Compound & Functional & Mean Fermi velocity [10⁵ m/s] \\
\hline
CsCl-type AlIr & WC & 4.063 \\